{"formula": "V3Nb3CN5", "sg": "Cm", "xc": "GGA-PBEsol", "calculated band gap [eV]": 0.00}
{"formula": "WFeCo3Cu3", "sg": "P-4m2", "xc": "DFT-LDA", "remark": "doubtful: it includes the strain energy of another functional's geometry", "formation energy [eV per atom]": 0.15}
{"formula": "rhombohedral BiSb3S2Te4", "sg": "R3m", "case": "under biaxial strain of -2.4% in the (001) plane", "xc": "PET-OMat-S+D3(BJ) (machine-learned potential)", "strain-induced change in total energy [meV/atom]": 5.872, "⟨σ_∥⟩ (tension positive) [GPa]": -1.205}
{"formula": "rhombohedral Hf2Nb2CN3", "sg": "R-3m", "xc": "PET-MAD-S 1.6 (machine-learned potential)", "C44 [GPa]": 166.9, "polycrystalline Poisson's ratio ν (Hill average)": 0.267, "v_L (polycrystal) [km/s]": 6.196, "shear sound speed (polycrystalline) [km/s]": 3.495, "elastic-constant Debye temperature T_D [K]": 513.4}